DFT results

formula	space group	case	method	strain energy per atom [meV/atom]	shear stress [GPa]
KSbS2	C2/c, monoclinic	+1.12% shear strain between [001] and [010]	MACE-MPA-0 (machine-learned potential)	0.049	0.048